formula; space group; system; method; result
Mo6As5P; P-62m; -; MACE-MPA-0 (machine-learned potential); lowest optical phonon frequency at Γ (imaginary shown as negative) 110.2 1/cm
Ti₄CO; No. 10; -; DFT-PBEsol; lowest optical phonon frequency at Γ (imaginary shown as negative) 177.5 1/cm
GaNi; No. 63; in the NbGa lattice; DFT-PBEsol; lowest optical phonon frequency at Γ (imaginary shown as negative) 21.19 1/cm
Pd₂Co₃La; No. 65; -2% strain applied along the [010] axis; DFT-PBEsol; lowest optical phonon frequency at Γ (imaginary shown as negative) 73.23 1/cm
AlAg₂; No. 36; -; DFT-r2SCAN; lowest optical phonon frequency at Γ (imaginary shown as negative) 64.14 1/cm
TiPdIrAu; I-4m2; on the lattice of TiPdNiAu; DFT-r2SCAN; "lowest optical phonon frequency at Γ (imaginary shown as negative) 126.3 1/cm; phonon-induced electrical resistivity parallel to the basal plane at 300 K 17.32 uOhm cm; phonon contribution to the c-axis resistivity at 300 K 10.28 uOhm cm; λ_ep 0.271; mean free path l_e of conduction electrons at 300 K 10.08 nm"
InNi₄La; No. 216; -; DFT-PBEsol; lowest optical phonon frequency at Γ (imaginary shown as negative) 102.1 1/cm
Al₃GaZn₂O₈; No. 166; -; DFT-PBEsol; "lowest optical phonon frequency at Γ (imaginary shown as negative) 177.7 1/cm; average ε_∞ 3.666; average lattice thermal conductivity at 300 K 24.93 W/(m·K); basal-plane (⊥ c) lattice thermal conductivity at T = 300 K 24.42 W/(m·K); c-axis component of the lattice thermal conductivity tensor at 300 K 25.96 W/(m·K); isotopically pure lattice thermal conductivity κ_pure at 300 K, averaged over x, y and z 25.51 W/(m·K)"
Sc₂CdO₄; No. 111; -; DFT-PBEsol; "lowest optical phonon frequency at Γ (imaginary shown as negative) 102.8 1/cm; average ε_∞ 3.762; directionally averaged long-wavelength refractive index 1.940"
NO2; Im-3; at 3 GPa; rVV10; lowest optical phonon frequency at Γ (imaginary shown as negative) 83.18 1/cm
PbGe₂; No. 44; in the SnGe₂ lattice; MACE-MPA-0 (machine-learned potential); lowest optical phonon frequency at Γ (imaginary shown as negative) 41.92 1/cm
Bi₂SrO₆; No. 162; at 12 GPa; DFT-r2SCAN; "lowest optical phonon frequency at Γ (imaginary shown as negative) 69.09 1/cm; average ε_∞ 4.156; directionally averaged long-wavelength refractive index 2.038; linear birefringence (e-ray index minus o-ray index) -0.260"
NbW₂; No. 63; (100)-plane biaxial strain: -2.4%; PET-OMAD-S (machine-learned potential); lowest optical phonon frequency at Γ (imaginary shown as negative) 124.3 1/cm
NiIrV₆; No. 200; -; DFT-PBEsol; "lowest optical phonon frequency at Γ (imaginary shown as negative) 142.0 1/cm; λ_ep 0.499; mean free path l_e of conduction electrons at 300 K 2.627 nm"
LuTeCl; No. 129; -; PBEsol+U; lowest optical phonon frequency at Γ (imaginary shown as negative) 63.65 1/cm
WV₄Mn; No. 216; -; DFT-PBEsol; lowest optical phonon frequency at Γ (imaginary shown as negative) 163.9 1/cm